First-principles data

TaRu5Si4 (space group P4/mmm) by r2SCAN+D3(BJ)-ATM+SOC (remark: doubtful: it includes the strain energy of another functional's geometry) => E_f -0.65 eV atom⁻¹
Z-phase TaCrN (space group P4/nmm, no. 129) by TM (remark: doubtful: it includes the strain energy of another functional's geometry) => E_f -0.83 eV atom⁻¹
Ba4SbBr5 (space group C2/m, no. 12) by PBEsol => E_f -2.04 eV atom⁻¹
Pd6Au5Ag (space group P2/m) by PBEsol => E_f -0.08 eV atom⁻¹
BaSr2Au6 (space group P6/mmm, no. 191) by N12 (remark: doubtful: it includes the strain energy of another functional's geometry) => E_f -0.54 eV atom⁻¹
MgHg2Te3 (space group Cmc21, no. 36) by r2SCAN+SOC (remark: doubtful: it includes the strain energy of another functional's geometry) => E_f -0.49 eV atom⁻¹
Ca2LaYGa4Si4 (space group C2/m) by PBEsol => E_f -0.59 eV atom⁻¹
HfTi3Mn3Ir (space group Pmmm) by PBEsol => E_f -0.45 eV atom⁻¹
Sc4Cu5Ag (space group Amm2) by HSE06 => E_f -0.24 eV atom⁻¹
Cs2ThI4Br2 (space group I4/mmm) by BEEF-vdW => E_f -1.84 eV atom⁻¹
VHf2S6 (space group P-31m) by rVV10 => E_f -1.40 eV atom⁻¹
Sr2Au (space group Pnnm, no. 58) by r2SCAN+SOC => E_f -0.59 eV atom⁻¹
ordered Cd0.75Hg0.25Se0.25S0.75 (space group Amm2, no. 38) by PET-OMat-S (machine-learned potential) => E_f -0.51 eV atom⁻¹
Nb2AuC (space group R3m, no. 160) by HSE06 (remark: doubtful: it includes the strain energy of another functional's geometry) => E_f -0.48 eV atom⁻¹
ordered In0.6Al0.4As0.2Sb0.8 (space group C2, no. 5) by HSE06 => E_f -0.28 eV atom⁻¹
B5P2AsSb2 (space group R3m, no. 160) by HSE06 (remark: doubtful: it includes the strain energy of another functional's geometry) => E_f 0.04 eV atom⁻¹
Al2B6N5P3 (space group P3m1, no. 156) by PET-OMat-S (machine-learned potential) => E_f -0.53 eV atom⁻¹
ordered Mg0.5Zn1.5Rh (space group P21/m, no. 11) by AM05 (remark: doubtful: it includes the strain energy of another functional's geometry) => E_f -0.37 eV atom⁻¹
Cu2HfS2Se (space group C2/m, no. 12) by HSE06 => E_f -1.00 eV atom⁻¹
TiPo (space group P63/mmc, no. 194) by r2SCAN+SOC (remark: doubtful: it includes the strain energy of another functional's geometry) => E_f -0.11 eV atom⁻¹
Sr6GeN2 (space group C2/m, no. 12) by r2SCAN+SOC (remark: doubtful: it includes the strain energy of another functional's geometry) => E_f -0.58 eV atom⁻¹
ReMoVSe5Te (space group Cm) by SevenNet-l3i5 (machine-learned potential) (remark: doubtful: it includes the strain energy of another functional's geometry) => E_f -0.43 eV atom⁻¹
CaPd2GaGe (space group P4/nmm) by PBEsol => E_f -0.75 eV atom⁻¹
Sc2AlN3 (space group P21/m, no. 11) by r2SCAN => E_f -1.85 eV atom⁻¹